| crystal | symmetry | theory | result |
|---|---|---|---|
| Ti₂MoC₂ | C2/m | r2SCAN | imaginary part of the interband dielectric function at 0.5 eV 69; imaginary part of the interband dielectric function at 0.75 eV 43; imaginary part of the interband dielectric function at 1 eV 34; imaginary part of the interband dielectric function at 1.25 eV 25; imaginary part of the interband dielectric function at 1.5 eV 23; imaginary part of the interband dielectric function at 2 eV 18 |
| CeCd₃ | Fm-3m | r2SCAN | imaginary part of the interband dielectric function at 0.5 eV 18; imaginary part of the interband dielectric function at 0.75 eV 21; imaginary part of the interband dielectric function at 1 eV 32; imaginary part of the interband dielectric function at 1.25 eV 30; imaginary part of the interband dielectric function at 1.5 eV 25; imaginary part of the interband dielectric function at 2 eV 19 |
| La₂Ni₃PtSi₄ | P-4m2 | r2SCAN | imaginary part of the interband dielectric function at 0.5 eV 50; imaginary part of the interband dielectric function at 0.75 eV 33; imaginary part of the interband dielectric function at 1 eV 25; imaginary part of the interband dielectric function at 1.25 eV 19; imaginary part of the interband dielectric function at 1.5 eV 17; imaginary part of the interband dielectric function at 2 eV 13 |
| CaPd2As2 | P4/mmm | r2SCAN | imaginary part of the interband dielectric function at 3 eV 8.6; imaginary part of the interband dielectric function at 5 eV 6.6 |
| Ta₃Al₂C | P4₁32 | r2SCAN | imaginary part of the interband dielectric function at 3 eV 17; imaginary part of the interband dielectric function at 5 eV 11 |
| Ru | R-3m | r2SCAN | imaginary part of the interband dielectric function at 3 eV 31; imaginary part of the interband dielectric function at 5 eV 7.1 |
| CaZn4Al2 | I4/mmm | r2SCAN | imaginary part of the interband dielectric function at 0.5 eV 81; imaginary part of the interband dielectric function at 0.75 eV 58; imaginary part of the interband dielectric function at 1 eV 56; imaginary part of the interband dielectric function at 1.25 eV 50; imaginary part of the interband dielectric function at 1.5 eV 41; imaginary part of the interband dielectric function at 2 eV 28 |
| Pt₇InBi₂P₂ | I4/mmm | r2SCAN | imaginary part of the interband dielectric function at 0.5 eV 52; imaginary part of the interband dielectric function at 0.75 eV 38; imaginary part of the interband dielectric function at 1 eV 34; imaginary part of the interband dielectric function at 1.25 eV 36; imaginary part of the interband dielectric function at 1.5 eV 39; imaginary part of the interband dielectric function at 2 eV 32 |
| Ba2PtGa | R3m | r²SCAN+rVV10 | imaginary part of the interband dielectric function at 0.5 eV 40; imaginary part of the interband dielectric function at 0.75 eV 21; imaginary part of the interband dielectric function at 1 eV 27; imaginary part of the interband dielectric function at 1.25 eV 26; imaginary part of the interband dielectric function at 1.5 eV 19; imaginary part of the interband dielectric function at 2 eV 9.1 |
| Ca3Ag4Al4 | I-43m | r2SCAN | imaginary part of the interband dielectric function at 0.5 eV 25; imaginary part of the interband dielectric function at 0.75 eV 25; imaginary part of the interband dielectric function at 1 eV 59; imaginary part of the interband dielectric function at 1.25 eV 31; imaginary part of the interband dielectric function at 1.5 eV 24; imaginary part of the interband dielectric function at 2 eV 24 |
| YSc₂AuO | P4/mmm | r2SCAN | imaginary part of the interband dielectric function at 0.5 eV 32; imaginary part of the interband dielectric function at 0.75 eV 26; imaginary part of the interband dielectric function at 1 eV 20; imaginary part of the interband dielectric function at 1.25 eV 18; imaginary part of the interband dielectric function at 1.5 eV 21; imaginary part of the interband dielectric function at 2 eV 18 |
| CaNi₂GeSi | I4mm | r2SCAN | imaginary part of the interband dielectric function at 3 eV 10; imaginary part of the interband dielectric function at 5 eV 6.5 |
| Ag₇Au₂In₂Sn | Imm2 | r2SCAN | imaginary part of the interband dielectric function at 0.5 eV 139; imaginary part of the interband dielectric function at 0.75 eV 71; imaginary part of the interband dielectric function at 1 eV 44; imaginary part of the interband dielectric function at 1.25 eV 27; imaginary part of the interband dielectric function at 1.5 eV 19; imaginary part of the interband dielectric function at 2 eV 12 |
| NiPd₂Pt | P4/mmm | r2SCAN | imaginary part of the interband dielectric function at 3 eV 11; imaginary part of the interband dielectric function at 5 eV 4.4 |
| Sc₆Zn₅Ge | Cmmm | r2SCAN | imaginary part of the interband dielectric function at 3 eV 14; imaginary part of the interband dielectric function at 5 eV 8.2 |
| CuGa | C2/m | r2SCAN | imaginary part of the interband dielectric function at 0.5 eV 76; imaginary part of the interband dielectric function at 0.75 eV 56; imaginary part of the interband dielectric function at 1 eV 36; imaginary part of the interband dielectric function at 1.25 eV 28; imaginary part of the interband dielectric function at 1.5 eV 30; imaginary part of the interband dielectric function at 2 eV 29 |
| Zn2In2Ga | P4/mbm | r2SCAN | imaginary part of the interband dielectric function at 0.5 eV 194; imaginary part of the interband dielectric function at 0.75 eV 125; imaginary part of the interband dielectric function at 1 eV 85; imaginary part of the interband dielectric function at 1.25 eV 55; imaginary part of the interband dielectric function at 1.5 eV 33; imaginary part of the interband dielectric function at 2 eV 15 |
| YbCuGe | P6₃/mmc | r2SCAN | imaginary part of the interband dielectric function at 0.5 eV 45; imaginary part of the interband dielectric function at 0.75 eV 27; imaginary part of the interband dielectric function at 1 eV 19; imaginary part of the interband dielectric function at 1.25 eV 40; imaginary part of the interband dielectric function at 1.5 eV 33; imaginary part of the interband dielectric function at 2 eV 15 |
| IrPtGe6S2 | P-1 | r2SCAN | imaginary part of the interband dielectric function at 3 eV 16; imaginary part of the interband dielectric function at 5 eV 12 |
| Ti₂Cu₃Si | P6₃/mmc | r2SCAN | imaginary part of the interband dielectric function at 0.5 eV 69; imaginary part of the interband dielectric function at 0.75 eV 48; imaginary part of the interband dielectric function at 1 eV 43; imaginary part of the interband dielectric function at 1.25 eV 31; imaginary part of the interband dielectric function at 1.5 eV 23; imaginary part of the interband dielectric function at 2 eV 21 |
| ScCuAl | Imma | r2SCAN | imaginary part of the interband dielectric function at 0.5 eV 89; imaginary part of the interband dielectric function at 0.75 eV 48; imaginary part of the interband dielectric function at 1 eV 32; imaginary part of the interband dielectric function at 1.25 eV 26; imaginary part of the interband dielectric function at 1.5 eV 21; imaginary part of the interband dielectric function at 2 eV 12 |
| WNi₆Cu | P4/mmm | r2SCAN | imaginary part of the interband dielectric function at 0.5 eV 50; imaginary part of the interband dielectric function at 0.75 eV 74; imaginary part of the interband dielectric function at 1 eV 69; imaginary part of the interband dielectric function at 1.25 eV 61; imaginary part of the interband dielectric function at 1.5 eV 60; imaginary part of the interband dielectric function at 2 eV 34 |
| Hf₄CuSi | P4/mcc | r2SCAN | imaginary part of the interband dielectric function at 0.5 eV 78; imaginary part of the interband dielectric function at 0.75 eV 57; imaginary part of the interband dielectric function at 1 eV 41; imaginary part of the interband dielectric function at 1.25 eV 27; imaginary part of the interband dielectric function at 1.5 eV 20; imaginary part of the interband dielectric function at 2 eV 19 |
| ScNi₃Al₉ | R32 | r2SCAN | imaginary part of the interband dielectric function at 3 eV 24; imaginary part of the interband dielectric function at 5 eV 8.9 |